[DFT-PBEsol] α-cristobalite SiO2(101) with 4.9 single silanols per nm², band of the symmetric C-H stretch of CH3 bonded to Al (4 modes per cell) at the reacting site after the step O-SiMe3* + Al2Me6 → O-Al2Me5* + SiMe4 (earlier: SiMe3(NMe2) binds at O-H and loses NMe2 as HNMe2), 1.6 nm² cell (remark: not checked against measurements; the product may have lower forms; rough, from few k-points): IR intensity per cell summed over both in-plane directions = 61 km/mol